{"compound": "CaPt5In2", "space_group": "I4/mmm", "method": "r2SCAN", "density [g/cm^3]": 14.92, "atomization energy per atom [eV atom⁻¹]": 4.99, "N(E_F) [per eV per atom]": 0.262}
{"compound": "Rh5AuC4", "space_group": "P21/c", "method": "r2SCAN", "density [g/cm^3]": 9.94, "formation energy with respect to competing phases [meV/atom]": 89, "atomization energy per atom [eV atom⁻¹]": 6.02, "N(E_F) [per eV per atom]": 0.87}
{"compound": "AuAl5Si4", "space_group": "Pmma", "method": "r2SCAN", "density [g/cm^3]": 3.80, "formation energy with respect to competing phases [meV/atom]": 143, "atomization energy per atom [eV atom⁻¹]": 4.01, "N(E_F) [per eV per atom]": 0.24}
{"compound": "NbCrGe", "space_group": "P4/nmm, tetragonal", "method": "r2SCAN", "density [g/cm^3]": 7.75, "formation energy with respect to competing phases [meV/atom]": 14, "atomization energy per atom [eV atom⁻¹]": 4.92, "N(E_F) [per eV per atom]": 0.59}
{"compound": "Ni3Mn9O16", "space_group": "P1, triclinic", "method": "r2SCAN+U", "density [g/cm^3]": 5.10, "formation energy with respect to competing phases [meV/atom]": 13}
{"compound": "HfNiAs2", "space_group": "P4_2/mmc, tetragonal", "method": "r2SCAN+rVV10", "density [g/cm^3]": 9.51, "formation energy with respect to competing phases [meV/atom]": 223, "atomization energy per atom [eV atom⁻¹]": 4.98, "N(E_F) [per eV per atom]": 0.62}
{"compound": "CuThZrN3", "space_group": "Pnma, orthorhombic", "system": "spin-restricted", "method": "r2SCAN", "density [g/cm^3]": 9.11, "atomization energy per atom [eV atom⁻¹]": 6.27}
{"compound": "Hf4NiB", "space_group": "P2_1/m, monoclinic", "method": "r2SCAN", "density [g/cm^3]": 12.39, "formation energy with respect to competing phases [meV/atom]": 119, "atomization energy per atom [eV atom⁻¹]": 6.36, "N(E_F) [per eV per atom]": 0.67}
{"compound": "CsLi4MgH7", "space_group": "P6_3mc, hexagonal", "method": "r2SCAN", "density [g/cm^3]": 2.04, "atomization energy per atom [eV atom⁻¹]": 2.30}
{"compound": "MnFeGa2", "space_group": "P4/mmm", "method": "r2SCAN", "density [g/cm^3]": 7.74, "formation energy with respect to competing phases [meV/atom]": -2, "atomization energy per atom [eV atom⁻¹]": 3.58, "N(E_F) [per eV per atom]": 0.44}
{"compound": "Sr5VSb4", "space_group": "P1", "method": "r2SCAN", "density [g/cm^3]": 4.81, "formation energy with respect to competing phases [meV/atom]": 52, "atomization energy per atom [eV atom⁻¹]": 3.46}
{"compound": "MnAu6Zn", "space_group": "Cmce, orthorhombic", "method": "r2SCAN", "density [g/cm^3]": 16.08, "formation energy with respect to competing phases [meV/atom]": 9, "atomization energy per atom [eV atom⁻¹]": 3.34, "N(E_F) [per eV per atom]": 0.30}
{"compound": "HgZn2O3", "space_group": "P2_1, monoclinic", "method": "r2SCAN+rVV10", "density [g/cm^3]": 7.99, "formation energy with respect to competing phases [meV/atom]": 66, "atomization energy per atom [eV atom⁻¹]": 3.30}
{"compound": "TaPtCu", "space_group": "Pnma, orthorhombic", "method": "r2SCAN", "density [g/cm^3]": 16.33, "formation energy with respect to competing phases [meV/atom]": 43, "atomization energy per atom [eV atom⁻¹]": 6.27, "N(E_F) [per eV per atom]": 0.29}
{"compound": "Sc3BSe6", "space_group": "C2/m, monoclinic", "method": "r2SCAN+rVV10", "density [g/cm^3]": 4.42, "formation energy with respect to competing phases [meV/atom]": 42, "atomization energy per atom [eV atom⁻¹]": 5.01}
{"compound": "CoNb2N3", "space_group": "P-62m, hexagonal", "method": "r2SCAN", "density [g/cm^3]": 7.33, "formation energy with respect to competing phases [meV/atom]": 52, "atomization energy per atom [eV atom⁻¹]": 6.22, "N(E_F) [per eV per atom]": 0.24}